DFT results

r2SCAN+SOC run on CoHf₆N₂Zn₅ (space group R3̄m), far pair (remark: doubtful: it includes the strain energy of another functional's geometry) finished: pair association energy (negative favors association) = -0.138 eV